An Al atom (bonded to 3 C, and to N of the surface) of intact adsorbed AlMe3 on TiN(111) with a complete NH monolayer at the would-be N positions (at a coverage of 1.08/nm²) was studied in r²SCAN on r²SCAN+rVV10 geometries (remark: an idealized termination; the hole is probably overscreened in this small cell), where its Bader charge of Al (with the core hole, counting its charge) equals 2.37 e and its adsorbate's gain of Bader electrons with the core hole (which overstates the charge transfer) equals 0.37.
the transition state of the gas-phase protolysis Ta((CH3)3CN)(N(CH3)2)3 + (CH3)3CNH2 → Ta((CH3)3CNH)((CH3)3CN)(N(CH3)2)2 + HN(CH3)2 (on the singlet surface) was studied in ωB97X-D3(BJ), where its magnitude of the imaginary frequency equals 1318 cm-1 and its total Hirshfeld charge on the first reactant's atoms equals -0.01 e.
W solute at the fcc Ir Σ5 (001) twist boundary (on Ir sites, solute coverage 2.71 atoms/nm²) was studied in PBEsol + spin-orbit coupling + Landauer transport (remark: the same calculation in r2SCAN missed its lab check on pure metals' clean boundaries; may not be converged), where its specific resistance added to the clean boundary's equals 0.123 fΩ m², its specific resistance equals 0.735 fΩ m², its mean electron reflection probability equals 58.5 % and its Landauer conductance per area equals 0.7971 ×10¹⁵ S/m².
A carbon substitutional neighboring chlorine in an interstitial position (C_Si–Cl_i) in Si (spin-polarized, total moment 1 μB at charge state 0 and 0 μB at charge state -1, not the lowest-energy structure but a metastable one at charge state 0) was studied in DD-r²SCAN (remark: it has rearranged away from the named sites; such values missed their lab check), where its vertical photoionization energy (electron release from charge -1) equals 0.34 eV and its vertical emission energy if radiative (hole capture at charge -1) equals 0.81 eV.
An O atom (bonded to 3 In and 1 Zn; 2.78 Å from the defect) at interstitial H (charge -1; as H on metal; nearest metals Zn at 1.9 Å, In at 1.9 Å, In at 2.1 Å, In at 3.1 Å and In at 3.2 Å) in amorphous InGaZnO_x (In/Ga/Zn molar ratio 3/1/1) was studied in LAK on r²SCAN geometries (remark: such values missed their lab check; a learned potential made the glass; usually not the lowest form at this charge; includes a lasting rearrangement of the glass), where its quadrupole coupling C_Q of ¹⁷O equals -1.50 MHz.
Within optB88-vdW//rev-vdW-DF2, the reaction HCOO* → HCO* + O* on Pt(111) (remark: not checked against measurements) is found to have a reaction energy (each species adsorbed separately) of 0.76 eV.
the reaction Ti(CH3)Cl3* → TiCl3* + CH3* on Al-terminated Al3Ti(110) precovered with 7.1 CH3 per nm² (1.4 nm² cell) was studied in RPBE//rev-vdW-DF2 (remark: the layer has a lower arrangement that the search missed; the saddle has no imaginary mode on a rigid slab; the program warned about an electronic state; the search may have missed a lower arrangement of the layer; the layer is metastable; a lower path may have been missed), where its energy of the transition state relative to the gas-phase reactant equals 2.28 eV.
Within HSE, a tantalum-for-aluminum substitution (TaAl) in α-Al2O3 (charge -3, spin 1/2, about C1 symmetry, nucleus: O with 3 Al at 1.75 to 1.89 Å and 1 Ta at 2.10 Å, 2.1 Å from the atom with the most spin) (remark: this charge is never the stable one) is found to have a principal ¹⁷O hyperfine value (smallest in size) of 5.82 MHz, a principal ¹⁷O hyperfine value (middle in size) of 7.16 MHz, a principal ¹⁷O hyperfine value (largest in size) of -16.1 MHz and a core-polarization part of the isotropic ¹⁷O hyperfine coupling of 5.08 MHz.
Within HSE06 ΔSCF on r²SCAN geometries, a hafnium-for-yttrium substitution neighboring an yttrium monovacancy (HfY–VY) in bixbyite Y2O3 (charge -2, on the Y site with 6 O at 2.28 Å and the Y site with 6 O at 2.25 to 2.33 Å, atom: O with 1 Hf at 2.07 Å, 2 Y at 2.18 to 2.19 Å and 1 O at 2.69 Å, 2.1 Å from the defect) (remark: such values missed their lab check) is found to have a core-level O 1s binding-energy shift (relative to the perfect crystal) of -0.79 eV.
Within r²SCAN ΔSCF, an O atom (neighbours In at 2.11 Å (which has 5 O), In at 2.16 Å (6 O), In at 2.31 Å (6 O), In at 2.36 Å (6 O)) in amorphous In-Zn-O with In:Zn = 5:1 (defect-free, melt-quenched sample 3) (remark: not checked against measurements; a learned potential made the glass) is found to have a core-level O 1s binding-energy shift (relative to its element's mean in the defect-free film) of -0.09 eV.
Si/Sn-codoped HfO2 in the antipolar Pbca phase, 3.12 cation% Si and 3.12 cation% Sn (σ = 0, single SQS configuration, Hf30SiSnO64) was studied in r²SCAN+rVV10, where its mean Bader charge of Si equals 3.27 e, its mean Bader charge of Hf equals 2.73 e, its mean Bader charge of Sn equals 2.61 e and its mean Bader charge of O equals -1.37 e.
the reaction 3 Mo((CH3)3CN)2(N(CH3)2)2(g) + SiHCl3(g) → Mo3Si(s) + 6 CH3C(CH2)CH3(g) + 6 CH3NCH2(g) + 5 H2(g) + 3 N2(g) + 3 HCl(g) was studied in ωB97M(2) with measured sublimation enthalpies and rev-vdW-DF2's formation energy of the solid (remark: the same calculation in ωB97M-V missed its lab check), where its reaction enthalpy at 298 K equals 8.76 eV.
the gas-phase dissociative ionization e⁻ + Ni(allyl)(hfac) → Ni(hfac)⁺ + allyl + 2 e⁻ (hfac: hexafluoroacetylacetonato) was studied in ωB97M-V//ωB97X-D3(BJ) (remark: not checked against measurements), where its thermochemical threshold energy at 0 K equals 10.77 eV.
A tin-for-hafnium substitution neighboring hydrogen in an interstitial position (Sn_Hf–H_i) in monoclinic HfO2 (P21/c) (μ_tot(q = -2) = 1 μB, μ_tot(q = -3) = 0 μB) was studied in r²SCAN (remark: one charge is never the lowest (negative U); the pair isn't bound at some charges; such barriers missed their lab check, and real ones can be far lower), where its classical capture barrier from the configuration-coordinate curves (electron capture at charge -2) equals 0.01 eV and its Marcus capture barrier (electron capture at charge -2) equals 0.01 eV.
a free-standing (100) film of 6 cation layers cut from antipolar orthorhombic (Pbca) Hf0.5Zr0.5O2 (indexed on a 10.0 × 5.2 × 5.1 Å cell, Hf and Zr in alternate planes, with 2 NH3 taken up on each face per 27 Å² cell) was studied in one-shot HSE06 on r²SCAN+rVV10 orbitals and geometries (remark: not checked against measurements; the bare film is only metastable), where its energy change from the bare film (per NH3 taken up, negative if favorable) equals -1.019 eV.
Within r²SCAN with semicore states, an O atom (bonded to 1 In and 2 Ga at 1.83 to 2.20 Å) in amorphous In-Ga-O with In:Ga = 1:2 (defect-free, melt-quenched sample 5) (remark: such values missed their lab check; a learned potential made the glass) is found to have a quadrupole coupling C_Q of ¹⁷O of 3.55 MHz.
A Pt atom (bonded to 4 C, and to 2 O of the surface) of intact adsorbed Pt(MeCp)Me3 on a-InGaZnO4 functionalized with OH at 6.9 groups/nm² (at a coverage of 0.86/nm²) was studied in r²SCAN+rVV10 (remark: one small patch, and a learned potential made the glass; the surface is metastable, as it has a lower form; partly dissociated, with a bond stretched by over 18%; a bond of the surface opens), where its shortest bond length Pt-C equals 2.02 Å, its longest bond length Pt-C equals 2.43 Å, its bond length Pt-O (to the surface) equals 2.24 Å and its height above the adsorbate-free surface's top heavy atom equals 1.5 Å.
Within LAK ΔSCF on r²SCAN geometries, a Zn atom (neighbours O at 1.95, 1.96 and 2.04 Å; H at 1.68 Å; nearest metal Zn at 2.97 Å; 1.68 Å from the defect) at an O vacancy holding two H (charge +2; as one H on metal and a hydroxyl; the missing O was bonded to 2 In and 2 Zn; nearest metals Zn at 1.8 Å, In at 2.4 Å, In at 2.4 Å, Zn at 2.8 Å and Zn at 3.6 Å) in amorphous In-Zn-O with In:Zn = 1:5 (remark: not checked against measurements; a learned potential made the glass; without the cell's charged background, about 0.2 eV higher per unit of positive charge) is found to have a core-level Zn 2p binding-energy shift (relative to its element's mean in the defect-free film) of 0.11 eV.
Within r²SCAN+rVV10, 1T-ZrS2 monolayer, free-standing, with one top-side S point vacancy and one Sr atom (relaxed adsorption configuration, approached from below) (remark: this method missed its lab check) is found to have a height above the sheet's mid-plane of -3.17 Å.
A Ga atom (bonded to 4 O; 3.54 Å from the defect) at an O vacancy (charge +2; the missing O was bonded to 1 In, 2 Ga and 1 Zn; nearest metals In at 2.2 Å, Ga at 2.3 Å, Ga at 2.3 Å, Zn at 2.4 Å and Ga at 3.2 Å) in amorphous InGaZnO_x (In/Ga/Zn molar ratio 1/2/1) was studied in LAK on r²SCAN geometries (remark: such values missed their lab check; a learned potential made the glass; includes a lasting rearrangement of the glass), where its quadrupole coupling C_Q of ⁷¹Ga equals 15.1 MHz.
Cd-substituted InAlP2 (P-4m2, 3.12% of Al atoms replaced, dopant density 3.4×10²⁰ cm⁻³) (ordered alloy phase, periodic dopants in the neutral charge state, undoped r2SCAN lattice vectors, spin-orbit effects omitted) was studied in LAK on r²SCAN geometries (remark: not checked against measurements), where its band velocity relative to the undoped band's (corrected for the array's band folding, at the Fermi surface) equals 0.94, its spectral weight kept by the unfolded band (at the Fermi surface) equals 72 %, its share of the band on Cd (at the Fermi surface) equals 3.5 % and its share of the band on the replaced atom before doping (at the Fermi surface) equals 0.2 %.
A nitrogen-for-oxygen substitution (NO) in baddeleyite (ZrO2) (3-coordinate O site, mean O–Zr bond length 2.09 Å, spin-only moments 0 μB (charge +3) and 1 μB (charge +2), charge +2 in a higher-lying local minimum) was studied in r²SCAN (remark: one charge is never the lowest (negative U); the spin is unsure), where its mass-weighted displacement ΔQ between the charge states (+3/+2) equals 4.64 amu^½ Å and its largest displacement of an atom between the charge states (+3/+2) equals 0.80 Å.
gaseous InMe3(NH3) (name: amminetrimethylindium) was studied in binary-encounter-Bethe (BEB) theory on G0W0 levels//ωB97X-D3(BJ) (remark: not checked against measurements), where its total electron-impact ionization cross section at 10 eV equals 0.506 Å², its total electron-impact ionization cross section at 12 eV equals 1.34 Å², its total electron-impact ionization cross section at 15 eV equals 3.51 Å², its total electron-impact ionization cross section at 20 eV equals 7.49 Å², its total electron-impact ionization cross section at 30 eV equals 13.2 Å² and its total electron-impact ionization cross section at 50 eV equals 17.7 Å².
the reaction Rh(hfac)(CO)2* → Rh(CO)2* + hfac* on Rh(211) precovered with 4.5 Si per nm² (1.78 nm² cell, hfac: hexafluoroacetylacetonate) was studied in r²SCAN+rVV10//rev-vdW-DF2 (remark: the same calculation in rev-vdW-DF2 missed its lab check on clean surfaces' barriers; DFT didn't follow the whole path; the slab's lower magnetic state isn't used), where its activation barrier from the adsorbed reactant equals 0.54 eV and its energy of the transition state relative to the gas-phase reactant equals -3.79 eV.